Relaxed structures from a DFT study of Cu on Zn's site at the threading edge (a-type) dislocation in ZnO (P63mc)

They can include metastable forms and reference structures, such as a clean host or a free molecule. Learned potentials proposed many of the starting structures, and made any amorphous part.

The defect in the dipole's cell (CuO340Zn339, charge -1), relaxed in r2SCAN:
680
Lattice="27.3351 0 0 1.646 28.0585 -0.0001 0 0 10.4225" pbc="T T T"
Zn 9.42 9.221 0.005
Zn 12.335 9.193 0.01
Zn 10.886 12.108 0.007
Zn 9.316 14.917 0.003
Zn 12.445 14.915 0.005
Zn 7.73 17.714 -0.001
Zn 14.016 17.715 0.003
Zn 10.874 17.766 0.005
Zn 12.478 20.555 0.001
Cu 24.47 19.608 0.435
O 9.412 9.262 1.946
O 24.538 14.107 1.941
O 27.586 14.222 1.939
O 21.505 14.268 1.945
O 3.243 14.509 1.948
O 26.034 16.982 1.906
O 23.06 17.051 1.92
O 1.65 17.319 1.931
O 20.1 17.365 1.939
O 27.296 20.136 1.892
O 21.804 20.193 1.92
O 2.952 20.348 1.936
O 18.781 20.372 1.947
O 24.463 22.779 1.942
O 22.847 0.182 1.98
O 26.229 0.201 1.977
O 2.324 0.323 1.98
O 19.463 0.265 1.98
O 16.038 0.449 1.985
O 5.779 0.506 1.984
O 12.611 0.636 1.992
O 9.213 0.655 1.992
O 0.586 2.94 1.979
O 21.17 2.927 1.981
O 24.538 2.893 1.98
O 17.783 3.044 1.983
O 4.01 3.072 1.982
O 7.465 3.28 1.99
O 14.354 3.25 1.991
O 10.911 3.458 2.006
O 22.878 5.639 1.978
O 26.209 5.638 1.977
O 2.226 5.716 1.977
O 19.544 5.717 1.979
O 5.62 5.882 1.979
O 16.178 5.872 1.982
O 9.082 6.187 1.996
O 12.737 6.158 1.996
O 24.543 8.434 1.969
O 21.362 8.493 1.97
O 27.73 8.482 1.967
O 3.537 8.636 1.966
O 18.23 8.647 1.969
O 6.578 8.87 1.959
O 15.191 8.861 1.964
O 12.352 9.239 1.952
O 22.99 11.299 1.959
O 26.094 11.287 1.958
O 1.833 11.437 1.957
O 19.925 11.464 1.962
O 4.844 11.688 1.957
O 16.915 11.695 1.962
O 7.792 11.994 1.952
O 13.969 11.982 1.956
O 10.887 12.123 1.961
O 18.511 14.533 1.954
O 6.234 14.77 1.956
O 15.519 14.77 1.96
O 9.315 14.922 1.964
O 12.448 14.921 1.966
O 4.656 17.566 1.951
O 17.09 17.578 1.958
O 7.737 17.715 1.963
O 14.014 17.717 1.967
O 10.877 17.765 1.969
O 6.073 20.474 1.955
O 9.265 20.545 1.967
O 12.475 20.549 1.969
O 15.661 20.487 1.962
O 20.988 22.931 1.968
O 27.979 22.863 1.968
O 4.111 23.083 1.963
O 17.564 23.138 1.97
O 7.505 23.222 1.972
O 10.86 23.279 1.976
O 14.204 23.251 1.976
O 22.797 25.547 1.974
O 26.182 25.516 1.972
O 2.279 25.635 1.973
O 19.367 25.721 1.977
O 5.737 25.819 1.976
O 15.943 25.909 1.981
O 9.161 25.958 1.981
O 12.552 25.989 1.984
O 24.612 20.14 2.247
Zn 26.013 18.801 2.532
Zn 26.168 21.726 2.517
Zn 22.738 21.873 2.521
Zn 2.405 22.152 2.543
Zn 19.452 2.143 2.599
Zn 22.847 2.054 2.598
Zn 26.239 2.075 2.597
Zn 2.325 2.201 2.598
Zn 16.026 2.333 2.601
Zn 5.78 2.389 2.601
Zn 9.224 2.548 2.605
Zn 12.591 2.529 2.605
Zn 0.565 4.811 2.601
Zn 21.195 4.797 2.603
Zn 24.543 4.762 2.603
Zn 3.955 4.945 2.601
Zn 17.83 4.916 2.602
Zn 14.408 5.124 2.607
Zn 7.403 5.153 2.607
Zn 10.907 5.363 2.611
Zn 22.936 7.503 2.607
Zn 26.15 7.503 2.606
Zn 2.011 7.573 2.605
Zn 19.75 7.573 2.608
Zn 5.14 7.703 2.603
Zn 16.634 7.698 2.606
Zn 8.153 7.896 2.604
Zn 13.618 7.879 2.607
Zn 24.539 10.293 2.604
Zn 27.679 10.34 2.603
Zn 21.406 10.35 2.605
Zn 3.425 10.492 2.6
Zn 18.34 10.504 2.604
Zn 6.432 10.722 2.595
Zn 15.333 10.714 2.598
Zn 9.372 11.09 2.615
Zn 12.39 11.072 2.617
Zn 22.972 13.149 2.595
Zn 26.1 13.138 2.593
Zn 1.841 13.291 2.589
Zn 19.92 13.321 2.593
Zn 4.831 13.548 2.59
Zn 16.929 13.556 2.595
Zn 7.82 13.837 2.606
Zn 13.937 13.825 2.608
Zn 10.88 13.961 2.617
Zn 24.529 15.947 2.569
Zn 21.477 16.12 2.574
Zn 27.619 16.069 2.569
Zn 3.235 16.37 2.581
Zn 18.523 16.396 2.588
Zn 6.24 16.624 2.598
Zn 15.509 16.624 2.602
Zn 9.319 16.773 2.61
Zn 12.432 16.771 2.611
Zn 23.125 18.888 2.55
Zn 1.515 19.181 2.554
Zn 20.241 19.226 2.567
Zn 4.54 19.426 2.584
Zn 17.195 19.438 2.591
Zn 7.681 19.575 2.596
Zn 10.87 19.625 2.603
Zn 14.056 19.576 2.6
Zn 19.245 22.194 2.558
Zn 5.829 22.328 2.576
Zn 15.866 22.343 2.585
Zn 9.191 22.409 2.592
Zn 12.527 22.414 2.595
Zn 24.486 24.628 2.564
Zn 27.915 24.721 2.568
Zn 21.05 24.796 2.573
Zn 4.044 24.948 2.582
Zn 17.617 25.008 2.588
Zn 7.476 25.094 2.592
Zn 14.231 25.122 2.597
Zn 10.862 25.151 2.599
Zn 22.784 27.422 2.589
Zn 26.187 27.388 2.588
Zn 2.278 27.51 2.59
Zn 19.358 27.601 2.593
Zn 5.735 27.697 2.594
Zn 9.173 27.84 2.6
Zn 15.932 27.791 2.599
Zn 12.554 27.869 2.604
Zn 10.874 8.391 2.792
O 24.529 15.92 4.523
O 27.639 16.039 4.527
O 21.449 16.083 4.534
O 26.057 18.747 4.485
O 23.052 18.809 4.498
O 1.522 19.173 4.527
O 20.227 19.212 4.54
O 22.846 2.073 4.587
O 26.238 2.096 4.586
O 2.327 2.228 4.586
O 19.451 2.161 4.589
O 5.782 2.413 4.591
O 16.023 2.353 4.593
O 12.593 2.533 4.601
O 9.22 2.553 4.6
O 0.564 4.828 4.582
O 21.196 4.811 4.585
O 24.543 4.777 4.583
O 17.831 4.93 4.587
O 3.955 4.964 4.584
O 14.404 5.14 4.596
O 7.409 5.172 4.594
O 10.91 5.325 4.614
O 22.937 7.506 4.575
O 26.148 7.507 4.574
O 2.008 7.576 4.571
O 19.752 7.574 4.574
O 5.136 7.704 4.566
O 16.637 7.696 4.57
O 8.138 7.895 4.56
O 13.628 7.877 4.565
O 10.869 8.066 4.624
O 21.4 10.341 4.569
O 24.538 10.287 4.568
O 27.682 10.333 4.566
O 3.433 10.481 4.565
O 18.33 10.491 4.57
O 6.441 10.72 4.562
O 15.324 10.71 4.567
O 9.394 11.037 4.562
O 12.366 11.014 4.566
O 22.964 13.134 4.556
O 26.105 13.123 4.554
O 1.858 13.272 4.553
O 19.9 13.299 4.559
O 4.848 13.535 4.56
O 16.913 13.542 4.565
O 7.839 13.813 4.565
O 13.918 13.8 4.569
O 10.881 13.934 4.571
O 3.246 16.356 4.551
O 18.509 16.38 4.558
O 6.253 16.607 4.565
O 15.496 16.607 4.57
O 9.324 16.759 4.573
O 12.427 16.757 4.575
O 4.549 19.412 4.559
O 17.185 19.424 4.566
O 7.686 19.567 4.571
O 10.87 19.62 4.577
O 14.051 19.568 4.575
O 26.305 21.845 4.573
O 22.657 21.923 4.566
O 2.448 22.165 4.558
O 19.214 22.2 4.567
O 5.844 22.336 4.572
O 15.854 22.349 4.577
O 9.196 22.417 4.58
O 12.525 22.421 4.582
O 24.485 24.608 4.583
O 21.04 24.827 4.575
O 27.929 24.769 4.571
O 4.052 24.978 4.576
O 17.611 25.028 4.581
O 7.48 25.115 4.582
O 14.228 25.138 4.586
O 10.863 25.167 4.586
O 22.784 27.434 4.587
O 26.184 27.404 4.585
O 2.283 27.543 4.583
O 19.354 27.626 4.587
O 5.739 27.726 4.585
O 15.93 27.808 4.591
O 9.172 27.859 4.591
O 12.553 27.885 4.594
Zn 22.847 0.184 5.201
Zn 26.223 0.206 5.198
Zn 2.32 0.342 5.199
Zn 19.469 0.269 5.2
Zn 5.777 0.527 5.203
Zn 16.041 0.463 5.202
Zn 12.613 0.642 5.206
Zn 9.211 0.664 5.206
Zn 21.171 2.935 5.204
Zn 24.537 2.901 5.204
Zn 0.584 2.952 5.201
Zn 4.01 3.091 5.2
Zn 17.784 3.054 5.202
Zn 7.468 3.302 5.2
Zn 14.351 3.266 5.201
Zn 10.911 3.438 5.205
Zn 22.877 5.642 5.203
Zn 26.21 5.642 5.201
Zn 2.23 5.72 5.194
Zn 19.54 5.717 5.197
Zn 5.638 5.888 5.179
Zn 16.163 5.873 5.184
Zn 9.131 6.23 5.159
Zn 12.695 6.187 5.164
Zn 24.543 8.432 5.207
Zn 21.363 8.487 5.207
Zn 27.728 8.478 5.205
Zn 3.532 8.627 5.203
Zn 18.234 8.636 5.206
Zn 6.563 8.867 5.201
Zn 15.203 8.855 5.205
Zn 9.42 9.22 5.217
Zn 12.335 9.192 5.221
Zn 22.987 11.292 5.208
Zn 26.096 11.282 5.207
Zn 1.838 11.429 5.203
Zn 19.92 11.453 5.206
Zn 4.844 11.683 5.199
Zn 16.914 11.688 5.203
Zn 7.801 11.976 5.205
Zn 13.957 11.96 5.208
Zn 10.887 12.107 5.219
Zn 24.539 14.098 5.197
Zn 27.598 14.213 5.196
Zn 21.491 14.252 5.199
Zn 3.248 14.507 5.19
Zn 18.505 14.528 5.195
Zn 6.241 14.761 5.203
Zn 15.51 14.758 5.207
Zn 9.317 14.917 5.215
Zn 12.445 14.914 5.217
Zn 26.049 16.947 5.185
Zn 23.042 16.997 5.184
Zn 1.643 17.33 5.173
Zn 20.105 17.366 5.185
Zn 4.652 17.561 5.199
Zn 17.091 17.571 5.205
Zn 7.735 17.715 5.211
Zn 14.013 17.715 5.215
Zn 10.875 17.766 5.216
Zn 24.577 19.695 5.216
Zn 27.267 20.131 5.178
Zn 21.822 20.181 5.177
Zn 2.933 20.347 5.191
Zn 18.795 20.368 5.199
Zn 6.062 20.48 5.204
Zn 15.668 20.491 5.209
Zn 9.26 20.553 5.211
Zn 12.477 20.556 5.213
Zn 24.491 22.691 5.19
Zn 20.996 22.941 5.174
Zn 27.979 22.881 5.167
Zn 4.1 23.098 5.188
Zn 17.574 23.149 5.195
Zn 7.498 23.238 5.201
Zn 10.859 23.293 5.207
Zn 14.209 23.264 5.205
Zn 22.812 25.528 5.19
Zn 26.173 25.499 5.189
Zn 2.272 25.648 5.191
Zn 19.376 25.731 5.195
Zn 5.73 25.84 5.199
Zn 15.948 25.921 5.202
Zn 9.158 25.975 5.204
Zn 12.553 26.002 5.206
O 24.539 14.124 7.149
O 26.025 17.018 7.123
O 23.065 17.067 7.125
O 1.645 17.329 7.14
O 24.582 20.026 7.052
O 21.806 20.203 7.128
O 27.288 20.157 7.124
O 22.847 0.178 7.191
O 26.227 0.198 7.189
O 2.325 0.324 7.19
O 19.465 0.262 7.192
O 16.038 0.45 7.196
O 5.779 0.506 7.195
O 12.611 0.635 7.203
O 9.213 0.655 7.203
O 0.585 2.94 7.191
O 21.171 2.927 7.192
O 24.538 2.892 7.191
O 17.785 3.043 7.195
O 4.01 3.073 7.193
O 7.465 3.28 7.202
O 14.354 3.25 7.202
O 10.911 3.458 7.218
O 22.878 5.64 7.189
O 26.209 5.639 7.188
O 2.225 5.717 7.188
O 19.545 5.717 7.191
O 5.62 5.883 7.19
O 16.179 5.872 7.193
O 9.081 6.187 7.207
O 12.737 6.158 7.208
O 24.543 8.438 7.18
O 21.362 8.496 7.181
O 27.729 8.486 7.179
O 3.536 8.638 7.178
O 18.231 8.649 7.181
O 6.577 8.871 7.171
O 15.191 8.861 7.176
O 12.352 9.239 7.163
O 9.412 9.262 7.158
O 22.991 11.306 7.171
O 26.093 11.295 7.169
O 1.831 11.443 7.17
O 19.927 11.468 7.174
O 4.843 11.69 7.169
O 16.916 11.696 7.174
O 7.791 11.994 7.164
O 13.969 11.982 7.168
O 10.887 12.123 7.173
O 27.582 14.24 7.154
O 21.507 14.279 7.16
O 3.241 14.512 7.16
O 18.512 14.535 7.166
O 6.233 14.771 7.167
O 15.52 14.77 7.172
O 9.315 14.922 7.176
O 12.448 14.921 7.178
O 20.105 17.371 7.153
O 4.652 17.566 7.163
O 17.092 17.578 7.17
O 7.735 17.715 7.175
O 14.015 17.717 7.178
O 10.877 17.765 7.18
O 2.938 20.341 7.152
O 18.791 20.367 7.163
O 6.067 20.472 7.169
O 9.263 20.544 7.179
O 12.476 20.548 7.181
O 15.664 20.486 7.175
O 24.479 22.751 7.186
O 20.977 22.943 7.161
O 27.997 22.882 7.153
O 4.113 23.083 7.171
O 17.563 23.138 7.179
O 7.505 23.222 7.182
O 10.86 23.279 7.187
O 14.204 23.251 7.186
O 22.802 25.537 7.185
O 26.181 25.507 7.183
O 2.282 25.638 7.182
O 19.367 25.723 7.186
O 5.737 25.819 7.186
O 15.943 25.908 7.192
O 9.161 25.958 7.193
O 12.552 25.989 7.195
Zn 26.255 21.804 7.712
Zn 22.693 21.904 7.727
Zn 19.453 2.14 7.81
Zn 22.847 2.052 7.81
Zn 26.238 2.073 7.809
Zn 2.326 2.202 7.81
Zn 16.026 2.333 7.812
Zn 5.78 2.389 7.812
Zn 9.224 2.548 7.816
Zn 12.591 2.529 7.816
Zn 0.565 4.811 7.813
Zn 21.195 4.797 7.814
Zn 24.543 4.762 7.814
Zn 3.955 4.946 7.812
Zn 17.831 4.916 7.814
Zn 14.408 5.125 7.818
Zn 7.403 5.154 7.818
Zn 10.907 5.363 7.822
Zn 22.937 7.505 7.818
Zn 26.149 7.504 7.817
Zn 2.01 7.574 7.816
Zn 19.751 7.574 7.819
Zn 5.139 7.704 7.815
Zn 16.635 7.698 7.817
Zn 8.153 7.897 7.816
Zn 13.618 7.879 7.818
Zn 24.539 10.297 7.815
Zn 27.676 10.344 7.814
Zn 21.409 10.354 7.817
Zn 3.422 10.495 7.812
Zn 18.342 10.506 7.815
Zn 6.431 10.723 7.806
Zn 15.334 10.715 7.81
Zn 9.372 11.09 7.826
Zn 12.39 11.072 7.828
Zn 26.097 13.148 7.803
Zn 22.977 13.159 7.805
Zn 1.834 13.299 7.802
Zn 19.924 13.326 7.806
Zn 4.828 13.55 7.802
Zn 16.931 13.557 7.807
Zn 7.819 13.837 7.817
Zn 13.937 13.826 7.82
Zn 10.88 13.961 7.828
Zn 24.53 15.966 7.792
Zn 21.491 16.135 7.796
Zn 27.603 16.091 7.789
Zn 3.227 16.374 7.794
Zn 18.528 16.398 7.8
Zn 6.237 16.624 7.81
Zn 15.512 16.624 7.814
Zn 9.318 16.773 7.821
Zn 12.433 16.771 7.822
Zn 23.16 18.92 7.766
Zn 25.957 18.857 7.783
Zn 1.497 19.181 7.796
Zn 20.256 19.228 7.802
Zn 4.532 19.425 7.799
Zn 17.2 19.437 7.805
Zn 7.678 19.575 7.809
Zn 10.869 19.625 7.815
Zn 14.057 19.576 7.813
Zn 2.412 22.154 7.759
Zn 19.242 22.195 7.771
Zn 5.83 22.328 7.789
Zn 15.865 22.343 7.797
Zn 9.191 22.409 7.804
Zn 12.527 22.414 7.807
Zn 24.487 24.619 7.797
Zn 27.923 24.733 7.787
Zn 21.046 24.801 7.791
Zn 4.045 24.948 7.794
Zn 17.617 25.007 7.799
Zn 7.477 25.094 7.803
Zn 14.231 25.122 7.809
Zn 10.862 25.15 7.81
Zn 22.786 27.415 7.802
Zn 26.186 27.383 7.802
Zn 2.28 27.513 7.802
Zn 19.358 27.602 7.804
Zn 5.736 27.697 7.806
Zn 9.173 27.84 7.811
Zn 15.932 27.791 7.81
Zn 12.554 27.869 7.815
Zn 10.874 8.392 8.003
O 24.527 15.908 9.741
O 27.617 16.051 9.745
O 23.12 18.822 9.677
O 25.935 18.782 9.694
O 26.345 21.918 9.741
O 22.624 21.971 9.748
O 22.846 2.07 9.798
O 26.238 2.094 9.797
O 2.328 2.23 9.797
O 19.452 2.159 9.8
O 5.782 2.413 9.803
O 16.023 2.354 9.804
O 12.593 2.534 9.812
O 9.22 2.553 9.811
O 0.564 4.828 9.794
O 21.196 4.81 9.796
O 24.543 4.776 9.794
O 17.831 4.93 9.798
O 3.955 4.965 9.795
O 14.404 5.141 9.807
O 7.409 5.173 9.806
O 10.91 5.325 9.825
O 22.936 7.506 9.786
O 26.148 7.506 9.785
O 2.009 7.576 9.782
O 19.752 7.573 9.785
O 5.135 7.705 9.777
O 16.638 7.697 9.781
O 8.137 7.896 9.771
O 13.628 7.878 9.776
O 10.868 8.066 9.836
O 21.4 10.34 9.78
O 24.538 10.285 9.779
O 27.683 10.332 9.777
O 3.431 10.484 9.777
O 18.331 10.493 9.781
O 6.439 10.722 9.774
O 15.325 10.711 9.778
O 9.393 11.039 9.773
O 12.367 11.015 9.777
O 22.965 13.13 9.765
O 26.104 13.119 9.763
O 1.851 13.278 9.766
O 19.904 13.303 9.771
O 4.842 13.539 9.772
O 16.916 13.545 9.777
O 7.836 13.815 9.777
O 13.919 13.801 9.78
O 10.88 13.935 9.782
O 21.467 16.092 9.754
O 3.229 16.365 9.763
O 18.521 16.386 9.771
O 6.245 16.61 9.777
O 15.501 16.609 9.782
O 9.321 16.76 9.784
O 12.428 16.758 9.786
O 1.458 19.188 9.758
O 20.271 19.228 9.77
O 4.523 19.416 9.773
O 17.202 19.427 9.78
O 7.677 19.568 9.783
O 10.869 19.62 9.789
O 14.056 19.569 9.787
O 2.452 22.176 9.768
O 19.21 22.209 9.777
O 5.845 22.336 9.783
O 15.853 22.349 9.789
O 9.196 22.416 9.791
O 12.525 22.42 9.793
O 24.485 24.598 9.799
O 21.034 24.835 9.789
O 27.937 24.779 9.786
O 4.056 24.979 9.787
O 17.608 25.03 9.792
O 7.481 25.114 9.793
O 14.227 25.138 9.797
O 10.863 25.166 9.798
O 22.785 27.43 9.798
O 26.184 27.4 9.797
O 2.285 27.547 9.794
O 19.352 27.629 9.798
O 5.74 27.727 9.797
O 15.929 27.809 9.802
O 9.173 27.859 9.802
O 12.552 27.884 9.805
Zn 22.846 0.18 10.412
Zn 26.222 0.203 10.408
Zn 2.322 0.344 10.411
Zn 19.47 0.266 10.409
Zn 5.778 0.527 10.414
Zn 16.04 0.465 10.413
Zn 12.613 0.643 10.417
Zn 9.211 0.664 10.418
Zn 21.171 2.934 10.415
Zn 24.537 2.899 10.415
Zn 0.583 2.951 10.412
Zn 4.011 3.092 10.411
Zn 17.785 3.054 10.412
Zn 7.469 3.302 10.411
Zn 14.351 3.267 10.412
Zn 10.91 3.439 10.416
Zn 22.877 5.641 10.414
Zn 26.21 5.641 10.412
Zn 2.23 5.72 10.405
Zn 19.541 5.717 10.408
Zn 5.638 5.89 10.39
Zn 16.164 5.874 10.395
Zn 9.131 6.231 10.37
Zn 12.696 6.188 10.375
Zn 24.543 8.431 10.418
Zn 21.362 8.486 10.418
Zn 27.728 8.478 10.416
Zn 3.531 8.629 10.413
Zn 18.235 8.637 10.416
Zn 6.562 8.869 10.412
Zn 15.204 8.856 10.416
Zn 22.987 11.291 10.419
Zn 26.096 11.28 10.417
Zn 1.836 11.434 10.413
Zn 19.922 11.456 10.416
Zn 4.841 11.686 10.41
Zn 16.915 11.69 10.414
Zn 7.8 11.977 10.416
Zn 13.957 11.961 10.419
Zn 24.539 14.095 10.41
Zn 27.588 14.224 10.402
Zn 21.499 14.259 10.405
Zn 3.241 14.514 10.4
Zn 18.509 14.532 10.406
Zn 6.237 14.763 10.414
Zn 15.512 14.76 10.418
Zn 23.066 17.038 10.381
Zn 26.023 17 10.37
Zn 1.62 17.344 10.384
Zn 20.121 17.376 10.39
Zn 4.64 17.564 10.408
Zn 17.099 17.573 10.415
Zn 27.126 20.145 10.364
Zn 21.925 20.187 10.375
Zn 2.889 20.344 10.397
Zn 18.824 20.37 10.406
Zn 6.045 20.476 10.412
Zn 15.679 20.488 10.418
Zn 9.255 20.551 10.421
Zn 24.496 22.629 10.365
Zn 20.99 22.947 10.401
Zn 27.988 22.888 10.404
Zn 4.102 23.098 10.402
Zn 17.572 23.15 10.408
Zn 7.498 23.237 10.413
Zn 10.859 23.292 10.418
Zn 14.209 23.263 10.417
Zn 22.816 25.517 10.4
Zn 26.169 25.488 10.398
Zn 2.278 25.653 10.405
Zn 19.372 25.735 10.408
Zn 5.733 25.84 10.41
Zn 15.946 25.922 10.414
Zn 9.158 25.974 10.415
Zn 12.553 26.002 10.418
